| compound | space group | case | theory | remark | result |
|---|---|---|---|---|---|
| TcTl7P8O16F16 | C2/m, No. 12 | - | r²SCAN+rVV10 | the magnetic order is undecided | largest atom-resolved magnetic moment 3.07 Bohr magnetons; magnetic polarization J 0.06 T; energy change from FM to the most stable non-FM ordering 0.0 meV per magnetic atom |
| GaZn16Cd15PTe31 | Cm, No. 8 | (100)-oriented surface | r²SCAN | - | surface formation energy 0.28 J m⁻² |
| Mg6BiLaO9 | P21/m, No. 11 | - | r²SCAN | - | net spin moment 0.00 μB per atom |
| ZnMo2Si2 | P4/mbm, No. 127 | - | r²SCAN | - | net spin moment 0.00 μB per atom |